Simulation summary

| crystal | space group | functional | remark | E_mix (ref. RbCdBiBr6 and RbCdBiCl6, both P312) [meV/atom] |
|---|---|---|---|---|
| RbCdBiBrCl5 | P1 | LAK | doubtful: it includes the strain energy of another functional's geometry | -1.006 |